DFT results

crystal, symmetry, case, method, work function [eV]
Li3Ag2F4, P3m1, (11-20) surface, r2SCAN, 4.8
ruthenium aluminum boride RuAlB, Cmcm, (150) face, r2SCAN, 4.8
RuSi3B4C3, P3m1, (11-20) face, r2SCAN, 4.9
ThPtSb3, Pbcm, (100) surface, r2SCAN, 4.5